formula  symmetry  case  method  mean outward shift of the defect site's first shell of neighbours [Å]  largest shift of a host atom [Å]
KRbAu2  Fm-3m  neutral Au vacancy, 32-atom cell  r2SCAN  0.093  0.133
monoclinic GeSi2N4  Pm  neutral N vacancy defect (site 2 of 8), simulation box of 28 atoms  PBEsol  -0.110  0.331
monoclinic ordered Si0.5Ge0.5  Cm  neutral Si vacancy defect (site 3 of 5), simulation box of 30 atoms  PBEsol  -0.294  0.494
tetragonal ordered AlAs0.5P0.5  P-4m2  neutral antisite Al on the As sublattice, simulation box of 32 atoms  PBE  0.091  0.170
rhombohedral ordered Cd0.5Hg0.5S  R3m  neutral S vacancy defect (next to 1 Cd and 3 Hg), simulation box of 28 atoms  r2SCAN  -0.345  0.677
hexagonal TaMoS2Se2  P-6m2  neutral antisite Ta on the Se sublattice, (0001) biaxial strain ε = -3% (indexed on the ordered crystal's axes), 24 atoms per cell  PBE+D3(BJ)  -0.027  0.160
monoclinic ordered In0.5Ga0.25Al0.25P  Cm  neutral P vacancy defect (site 5 of 8), simulation box of 32 atoms  PBEsol  -0.196  0.532
ZnGeP2  P-4m2  neutral P-on-Zn antisite, 32-atom cell  PBEsol  -0.067  0.083
tetragonal HfZr2SiO8  I-4  neutral Zr vacancy defect (4-fold site), simulation box of 24 atoms  PBEsol  0.045  0.288
orthorhombic ordered W0.75Mo0.25S2  Pmm2  neutral W vacancy defect (site 3 of 3), simulation box of 24 atoms  PBE+D3(BJ)  0.000  0.079
orthorhombic Ag-Cu-Sn compound Ag3Cu3Sn2  Pmm2  neutral Sn vacancy defect (site 2 of 2), (100) biaxial strain ε = -0.75% (indexed on the ordered crystal's axes), 32 atoms per cell  LDA  -0.080  0.135
tetragonal Mo-Ru-Co compound MoRu2Co  P4/mmm  neutral Mo vacancy defect, simulation box of 32 atoms  PBE  -0.020  0.042
tetragonal ordered HfGe0.5Si0.5O4  I-4  neutral Hf vacancy defect (site 1 of 2), simulation box of 24 atoms  PBE  0.202  0.458
orthorhombic ordered Hf0.5Zr0.5Si  Pmn2_1  neutral Si vacancy defect (next to 4 Hf, 2 Si and 3 Zr), simulation box of 32 atoms  PBEsol  -0.023  0.099
tetragonal Mg-Lu-In-Ga compound MgLuIn3Ga3  P-4m2  neutral antisite Mg on the Ga sublattice (next to 2 Ga, 6 In, 2 Lu and 2 Mg), simulation box of 32 atoms  PBEsol  0.020  0.154
orthorhombic ordered Hf0.25Zr0.5Ti0.25N  Pmm2  neutral antisite Zr on the Hf sublattice, simulation box of 32 atoms  r2SCAN  0.035  0.040
Hf2TaS5Se  P3m1  neutral S vacancy (site 5 of 5), 36-atom cell  PBE+D3(BJ)  0.380  0.410
trigonal ordered In0.25Ga0.75Se0.5S0.5  P3m1  neutral S vacancy defect (next to 3 In), simulation box of 32 atoms  PBE+D3(BJ)  -0.234  0.237
monoclinic Li3PS2Se2  C2  neutral Li vacancy defect (site 1 of 2), simulation box of 32 atoms  PBEsol  -0.023  0.632
monoclinic PbSb2O3S3  Cm  neutral O vacancy defect (site 1 of 2), simulation box of 27 atoms  r2SCAN  0.090  0.488
trigonal ordered Cd0.5Hg0.25Zn0.25Se  P3m1  neutral Se vacancy defect (next to 1 Cd and 3 Hg), simulation box of 32 atoms  PBE  -0.099  1.129
β-pyrochlore CsOs2O6  -  neutral Os vacancy defect, simulation box of 36 atoms  PBEsol  0.122  0.259
In2GaAlN4  I-42m  neutral Ga vacancy, 32-atom cell  PBE  0.431  0.431
Li2TaNbO6  R3  neutral Nb-on-Ta antisite, 40-atom cell  PBEsol  -0.002  0.028